Computed values

compound & case & functional & remark & result \\
\hline
amorphous TiO2 & reaction Ti-O + HCl → Ti-Cl + H-O of one molecule with one Ti-O bond, at one 1.92 Å bond picked for a low transition state, with the attacked Ti bonded to 5 O, and the leaving O to 3 Ti at angles of 101° and 131° to the bond & rev-vdW-DF2 on r2SCAN+rVV10 geometries & barely checked against measurements; a learned potential made the glass; probably about 0.2 eV too low, to judge by coupled cluster on molecules; the search is unsure in glasses with a metal; the attacked bond doesn't fully break & transition state energy E_TS (referenced to the free gas and pristine glass) 0.44 eV \\
hydroxylated low-cristobalite SiO2(101) with 4.9 non-geminal silanols per nm² & etch step (*NH)3SiF + HCl(g) → (*NH)2SiClF + *NH2 (HCl breaking the Si-N back bond; NH in place of three of the site's O neighbours), simulation cell with a 1.63 nm² cross-section parallel to the surface & rev-vdW-DF2//r2SCAN+rVV10 & r2SCAN+rVV10 missed its lab check on barriers; a higher saddle may lie on the way; the saddle covers only a later part of the step & ΔE_TS (relative to the separated reactants) 0.26 eV \\
hydrogenated amorphous silicon carbide (a-SiC:H, 42 at.% H, Si40C44H60 cell) & reaction Si-CH3 + CH3OH → Si-OCH3 + CH4 of one molecule with one Si-CH3 bond, site: one bond selected for low TS energy, length: 1.85 Å, attacked Si neighbours: 4 C, leaving C neighbours: 3 H + 1 Si, angles to the bond at C: 105°, 111°, 116° & PBE0-D3(BJ) on r2SCAN+rVV10 geometries & barely checked against measurements; the glass is a bond-switching model; probably about 0.2 eV too low, to judge by coupled cluster on molecules & transition state energy E_TS (referenced to the free gas and pristine glass) 1.65 eV; E_act with respect to the molecule's most favorable state next to the bond 1.59 eV \\